Calculated properties

- exchange reaction Pt(CH$_3$)$_2$(CO)$_2$(g) + AlH$_3$(g) → PtH(CH$_3$)(CO)$_2$(g) + AlH$_2$(CH$_3$)(g): CCSD(T)//ωB97X-D3(BJ) (remark: not checked against measurements) ΔH of reaction at 298 K -39.5 kJ/mol
- SiCl(CH$_3$)$_3$ + SiF$_2$ → CH$_3$SiCl(CH$_3$)SiF$_2$CH$_3$ (insertion, gas phase): CCSD(T)//ωB97X-D3(BJ) ΔH of reaction at 298 K -124.7 kJ/mol
- gas-phase abstraction TiCpCl3 + SiCl3 → TiCpCl2 + SiCl4: PW6B95-D3(BJ)//ωB97X-D3(BJ) (remark: the same calculation in ωB97M-V missed its lab check on transition metals' reaction enthalpies) ΔH of reaction at 298 K -109.3 kJ/mol
- SnCl$_2$ + SiF$_2$ → Sn(SiClF$_2$)Cl (insertion, gas phase): PW6B95-D3(BJ)//ωB97X-D3(BJ) ΔH of reaction at 298 K -92.0 kJ/mol
- gas-phase formation of RuCl2F3 and HF from RuClF4 and HCl by protonolysis: ωB97M-V//ωB97X-D3(BJ) (remark: this method missed its lab check on transition metals' reaction enthalpies) ΔH of reaction at 298 K -25.6 kJ/mol, ΔG$_{rxn}$ (100 °C, 1 bar) -29.1 kJ/mol, ΔG$_{rxn}$ (200 °C, 1 bar) -30.0 kJ/mol, ΔG$_{rxn}$ (300 °C, 1 bar) -31.0 kJ/mol, ΔG$_{rxn}$ (400 °C, 1 bar) -31.9 kJ/mol
- gas-phase ligand-exchange pathway from Co(tmeda)Cl$_2$ + SiH(CH$_3$)$_3$ to CoH(tmeda)Cl + SiCl(CH$_3$)$_3$, tmeda: tetramethylethylenediamine: r2SCAN-D4//ωB97X-D3(BJ) (remark: not checked against measurements) ΔH of reaction at 298 K 63.6 kJ/mol
- MoO$_2$Br$_2$ + SiHCl → MoO$_2$(SiHBrCl)Br (insertion, gas phase): PBE0-D3(BJ)//ωB97X-D3(BJ) (remark: the same calculation in ωB97M-V missed its lab check on transition metals' reaction enthalpies; a species has a lower, rearranged form) ΔH of reaction at 298 K -174.1 kJ/mol
- gas-phase protolysis Rh(C2H4)2Cp + CH3C(O)OH → Rh(CH3C(O)O)(C2H4)2 + CpH: PW6B95-D3(BJ)//ωB97X-D3(BJ) (remark: the same calculation in ωB97M-V missed its lab check on transition metals' reaction enthalpies) ΔH of reaction at 298 K 78.0 kJ/mol
- gas-phase reaction Hf(CH3)2Cp2 + Si(OH)(OSiH3)3 → Hf(CH3)2Cp(OH) + Si(OSiH3)3(cyclo[CHCHCHCHCH]), second reactant: a molecular model of a lone silanol; surface modeled: silica: PW6B95-D3(BJ)//ωB97X-D3(BJ) (remark: not checked against measurements) ΔH of reaction at 298 K 110.3 kJ/mol
- the gas-phase insertion HfI4 + SiF2 → Hf(SiF2I)I3: CCSD(T)//ωB97X-D3(BJ) (remark: the same calculation in ωB97M-V missed its lab check on transition metals' reaction enthalpies; the bond is only partly broken in the product) ΔH of reaction at 298 K -38.1 kJ/mol
- reaction of TiCl$_4$ with HBr to form TiBrCl$_3$ and HCl in the gas phase: CCSD(T)//ωB97X-D3(BJ) (remark: the same calculation in ωB97M-V missed its lab check on transition metals' reaction enthalpies) ΔH of reaction at 298 K -3.3 kJ/mol
- gas-phase insertion TaH3Cp2 + GeH2 → TaH2(GeH3)Cp2: ωB97M-V//ωB97X-D3(BJ) (remark: this method missed its lab check on transition metals' reaction enthalpies) ΔH of reaction at 298 K -205.6 kJ/mol, ΔG$_{rxn}$ (100 °C, 1 bar) -147.3 kJ/mol, ΔG$_{rxn}$ (200 °C, 1 bar) -131.1 kJ/mol, ΔG$_{rxn}$ (300 °C, 1 bar) -114.9 kJ/mol, ΔG$_{rxn}$ (400 °C, 1 bar) -98.7 kJ/mol
- gas-phase protolysis of the zirconium complex Zr(N(CH$_3$)$_2$)4 by HI to give Zr(N(CH$_3$)$_2$)3I + HN(CH$_3$)$_2$: PW6B95-D3(BJ)//ωB97X-D3(BJ) (remark: the same calculation in ωB97M-V missed its lab check on transition metals' reaction enthalpies) ΔH of reaction at 298 K -122.5 kJ/mol
- protolytic cleavage of a ligand from RhCl3 by CH3CH(CH3)OH yielding Rh(CH3CH(CH3)O)Cl2 and HCl in the gas phase: ωB97M-V//ωB97X-D3(BJ) (remark: this method missed its lab check on transition metals' reaction enthalpies; a ground state's spin is unsure) ΔH of reaction at 298 K 8.5 kJ/mol, ΔG$_{rxn}$ (100 °C, 1 bar) 22.0 kJ/mol, ΔG$_{rxn}$ (200 °C, 1 bar) 25.9 kJ/mol, ΔG$_{rxn}$ (300 °C, 1 bar) 29.7 kJ/mol, ΔG$_{rxn}$ (400 °C, 1 bar) 33.6 kJ/mol
- the gas-phase protolysis WHCp2(OH) + H2O → WCp2(OH)2 + H2: r2SCAN-D4//ωB97X-D3(BJ) (remark: the same calculation in ωB97M-V missed its lab check on transition metals' reaction enthalpies) ΔH of reaction at 298 K -9.0 kJ/mol
- formation of WOF$_3$ and SiCl$_3$F from WOF$_4$ and SiCl$_3$ via gas-phase abstraction: PW6B95-D3(BJ)//ωB97X-D3(BJ) (remark: the same calculation in ωB97M-V missed its lab check on transition metals' reaction enthalpies; strong spin-orbit coupling is left out) ΔH of reaction at 298 K -99.7 kJ/mol
- the gas-phase ligand exchange NbI5 + Al(CH3)2Cl → NbClI4 + Al(CH3)2I: r2SCAN-D4//ωB97X-D3(BJ) (remark: not checked against measurements) ΔH of reaction at 298 K 1.0 kJ/mol
- reaction of YCl$_3$ with HI to form YCl$_2$I and HCl in the gas phase: PW6B95-D3(BJ)//ωB97X-D3(BJ) (remark: the same calculation in ωB97M-V missed its lab check on transition metals' reaction enthalpies) ΔH of reaction at 298 K 7.1 kJ/mol
- the gas-phase ligand exchange CuI + AlH(CH3)2 → CuH + Al(CH3)2I: PW6B95-D3(BJ)//ωB97X-D3(BJ) (remark: not checked against measurements) ΔH of reaction at 298 K 4.6 kJ/mol
- exchange reaction InHF$_2$(g) + BH$_3$(g) → InH$_2$F(g) + BH$_2$F(g): r2SCAN-D4//ωB97X-D3(BJ) (remark: not checked against measurements) ΔH of reaction at 298 K -93.5 kJ/mol
- the gas-phase insertion ScCp2Cl + SiCl2 → Sc(SiCl3)Cp2: ωB97M-V//ωB97X-D3(BJ) (remark: this method missed its lab check on transition metals' reaction enthalpies; the bond is only partly broken in the product) ΔH of reaction at 298 K -103.2 kJ/mol, ΔG$_{rxn}$ (100 °C, 1 bar) -32.0 kJ/mol, ΔG$_{rxn}$ (200 °C, 1 bar) -12.2 kJ/mol, ΔG$_{rxn}$ (300 °C, 1 bar) 7.4 kJ/mol, ΔG$_{rxn}$ (400 °C, 1 bar) 26.9 kJ/mol
- the gas-phase insertion HfI4 + SiHCl → Hf(SiHClI)I3: PBE0-D3(BJ)//ωB97X-D3(BJ) (remark: the same calculation in ωB97M-V missed its lab check on transition metals' reaction enthalpies; the bond is only partly broken in the product) ΔH of reaction at 298 K -125.2 kJ/mol
- gas-phase oxidative addition CuCp + SiH2Cl2 → CuH(SiHCl2)Cp: PW6B95-D3(BJ)//ωB97X-D3(BJ) (remark: the same calculation in ωB97M-V missed its lab check on transition metals' reaction enthalpies; a species has a lower, rearranged form; a species is a high-lying triplet, not what would really form) ΔH of reaction at 298 K 148.1 kJ/mol
- gas-phase abstraction Rh(EtCp)(chd) + Br → Rh(cyclo[CH2CHCHCHCHCH])(EtCp) + HBr, chd: 1,3-cyclohexadiene: PBE0-D3(BJ)//ωB97X-D3(BJ) (remark: the same calculation in ωB97M-V missed its lab check on transition metals' reaction enthalpies) ΔH of reaction at 298 K -23.4 kJ/mol
- gas-phase protolytic ligand exchange between Al(CH$_3$)$_3$ and CH$_3$C(O)OH forming Al(CH$_3$C(O)O)(CH$_3$)$_2$ and CH$_4$: CCSD(T)//ωB97X-D3(BJ) ΔH of reaction at 298 K -225.1 kJ/mol
- the gas-phase abstraction Ru(C2H5)Cp(CO)2 + Cl → Ru(CH3CH)Cp(CO)2 + HCl: PBE0-D3(BJ)//ωB97X-D3(BJ) (remark: the same calculation in ωB97M-V missed its lab check on transition metals' reaction enthalpies) ΔH of reaction at 298 K -34.6 kJ/mol
- gas-phase oxygen transfer Ir(hfac)(CO)2 + N2O → IrO(hfac)(CO)2 + N2, hfac: hexafluoroacetylacetonate: PBE0-D3(BJ)//ωB97X-D3(BJ) (remark: the same calculation in ωB97M-V missed its lab check on transition metals' reaction enthalpies) ΔH of reaction at 298 K 61.4 kJ/mol
- gas-phase abstraction Al(CH3CH(CH3)O)(CH3)2 + F → Al(CH3CH(CH3)O)(CH2)(CH3) + HF: ωB97M-V//ωB97X-D3(BJ) ΔH of reaction at 298 K -146.1 kJ/mol, ΔG$_{rxn}$ (100 °C, 1 bar) -150.9 kJ/mol, ΔG$_{rxn}$ (200 °C, 1 bar) -152.7 kJ/mol, ΔG$_{rxn}$ (300 °C, 1 bar) -154.5 kJ/mol, ΔG$_{rxn}$ (400 °C, 1 bar) -156.4 kJ/mol
- gas-phase reaction Hf(MeCp)2(CH3)2 + SiF(OH)(OSiH3)2 → Hf(OSiF(OSiH3)2)(MeCp)(CH3)2 + MeCpH, second reactant: a molecular model of a silanol beside a fluoride; surface modeled: silica; MeCpH: 1-methylcyclopentadiene: r2SCAN-D4//ωB97X-D3(BJ) (remark: not checked against measurements) ΔH of reaction at 298 K -24.3 kJ/mol
- exchange reaction MoHCl$_4$(g) + AlH$_3$(g) → MoH$_2$Cl$_3$(g) + AlH$_2$Cl(g): PW6B95-D3(BJ)//ωB97X-D3(BJ) (remark: not checked against measurements) ΔH of reaction at 298 K -109.0 kJ/mol
- the gas-phase protolysis Al(CH3)2I + HI → Al(CH3)I2 + CH4: r2SCAN-D4//ωB97X-D3(BJ) ΔH of reaction at 298 K -147.2 kJ/mol
- exchange reaction Ti(CH$_3$)$_3$I(g) + Al(CH$_3$)$_3$(g) → Ti(CH$_3$)$_4$(g) + Al(CH$_3$)$_2$I(g): CCSD(T)//ωB97X-D3(BJ) (remark: not checked against measurements) ΔH of reaction at 298 K 35.1 kJ/mol